Computed values

Q: What does r2SCAN give for Au1 Hf2 (001) (space group I4/mmm, No. 139) (terminated by half a layer of Au, with Hf beneath)?
A: The work function is 4.52 eV.

Task: estimate the r2SCAN result for Hf1 Mn1 S4 Zn1 (011) (space group Imma, No. 74) (terminated by half a layer of S, with Zn beneath).
Answer: work function 4.72 eV